Calculated properties

compound & space group & system & method & remark & result \\
\hline
H at an interstitial site in amorphous In-Hf oxide (In:Hf = 5:1 at. ratio) & - & averaged over sites, E$_{F}$ = CBM, ½H$_{2}$ reference & DFT (r2SCAN) & a learned potential made the glass; not checked against measurements; some of its traps are shallow in r2SCAN, and may ionise in a larger cell & energy required to form the defect in charge state -1 0.86 eV \\
dissociation of adsorbed SiH$_{4}$ into adsorbed SiH$_{3}$ and H on the Co-covered, Si-terminated CoSi$_{2}$(111) surface (5.4 Co nm⁻²) & - & 1.12 nm² of surface per periodic cell & harmonic transition-state theory on r²SCAN+rVV10//rev-vdW-DF2 & the same calculation in rev-vdW-DF2 missed its lab check on clean surfaces' barriers; may include the slab's own magnetism; an adsorbed state may be short-lived; it may split as it lands; no saddle was found on the path & log10 of the rate constant of the forward reaction in s⁻¹ at 200 °C 13.0; log10 of the rate constant of the forward reaction in s⁻¹ at 300 °C 13.1; log10 of the rate constant of the forward reaction in s⁻¹ at 400 °C 13.1 \\
Si$_{0.5}$Ge$_{0.5}$(100)-(2×1) slab with every dimer atom bonded to a single H & - & etch step H(g) → H (on its neighbour Ge), with the surface's Ge-Ge parted (the first reaction of H• near the Si-Ge back bond of (*Ge)(*Si)SiH2; once the site has reacted with 1 H2), near the site: one Ge atom starts bonded to Si at 2.39, Ge at 2.43, Ge at 2.44, Ge at 2.45 Å, 1.22 nm² cell & r²SCAN+rVV10 & one random arrangement of the alloy & length of the Ge–H bond formed in the reaction, in the product geometry 1.56 Å \\
a 2-atom Mg cluster on Ag(111) & - & lowest form found, unreacted with the surface & r²SCAN+rVV10 & this method missed its lab check & energy per atom to break the cluster up completely into isolated adatoms on the surface 0.04 eV; reaction energy for cluster(N) → cluster(N−1) + isolated adatom, all adsorbed 0.08 eV; ΔE per atom relative to bulk metal 0.24 eV; binding energy per atom relative to free atoms (positive = bound) 1.57 eV \\
Ge(100)-(2×1):Cl with Cl–Ge–Ge–Cl dimers & - & O atom (in O4Ru; bonded to Ru) of reacted RuO4 (inserted into a surface bond), surface coverage 0.78 nm⁻² & r²SCAN ΔSCF on r²SCAN+rVV10 geometries & not checked against measurements; other products may be lower; less sure, as electrons probably drifted into a level that the hole pulls down & E$_{B}$(O 1s) − E$_{B}$(O 1s, O bonded to Ru in RuO$_{4}$ gas) -2.80 eV; core-hole screening part of the O 1s CLS relative to O bonded to Ru in an isolated RuO$_{4}$ molecule -2.77 eV \\
wurtzite GaN & P63mc & F on N's site next to Zn on Ga's site, charge +1, Cs symmetry, atom: the defect's F, with 3 Ga and 1 Zn as neighbours & HSE06 at r²SCAN's lattice & - & Einstein frequency along the stiffest axis (all other atoms fixed) 261 1/cm \\
H2O2 adsorbed on bare Pd(111) & - & coverage 0.95 per nm², reacted: split into 2 × OH (on Pd), 1 O-O bond opened & rev-vdW-DF2 & the same calculation in r2SCAN+rVV10 missed its lab check; other products may be lower & reactive adsorption energy relative to the gas-phase molecule (negative = exothermic) -2.50 eV \\
IrSi & Pnma & Re migration by the vacancy mechanism, on Ir's site, paired with a vacancy of Ir, axes b < a < c, rich limits set by the pure elements or spontaneous vacancies, ignoring other compounds & PBEsol on r²SCAN geometries & the same calculation in r2SCAN missed its lab check; diffusion in real samples may be far faster & Ir-rich activation energy for diffusion via equilibrium vacancies 4.81 eV; Si-rich activation energy for diffusion via equilibrium vacancies 3.36 eV \\
Ga-site vacancy close to the interface of Si$_{3}$N$_{4}$ on the polar Al$_{0.25}$Ga$_{0.75}$N faces & - & at 5.8 Å into Al$_{0.25}$Ga$_{0.75}$N off interface 1, the Al$_{0.25}$Ga$_{0.75}$N (0001) metal-polar face bordering Si$_{3}$N$_{4}$, with bonds to 4 N & hybrid DFT (HSE06) & one site in one model; this method missed its lab check & disproportionation energy U_eff for 2 D^q → D^(q+1) + D^(q−1), q = -1 0.54 eV; disproportionation energy U_eff for 2 D^q → D^(q+1) + D^(q−1), q = -2 0.38 eV \\
B substituting for Ta in amorphous Ta$_{40}$W$_{35}$Si$_{25}$ & - & avg. over sites & DFT (r2SCAN) & not checked against measurements; a learned potential made the glass; some hops differ from the host atom's; only 1 site gave a value; sites were chosen for an easy hop of the host's atom & vacancy binding energy, E$_{b}$, with a neighbouring Ta vacancy (positive if attractive) -0.16 eV; vacancy-hop activation energy relative to Ta self-diffusion (migration barrier difference minus binding energy) -0.50 eV \\
the reaction cyclo[C(CH3)(CHC(CH3)(O))OSi]* → SiOC(CH3)(CHC(CH3)(O))* on Rh(100) & - & - & r²SCAN+rVV10//rev-vdW-DF2 & not checked against measurements & reaction energy with each species adsorbed separately 0.58 eV \\
additional O atom in a-W$_{4}$N & - & single cell, lowest-energy site, W neighbors at 1.99, 2.02, 2.08 and 2.11 Å, no ZPE & RPBE on rescaled r²SCAN geometries & not checked against measurements; a site's energy may be too low, if the glass itself settled; a most stable site has a host atom moved to another place, and a lower one may have been missed; a learned potential made the glass & solution energy per atom at the energetically most favourable site, relative to spin-triplet O$_{2}$(g) -2.11 eV \\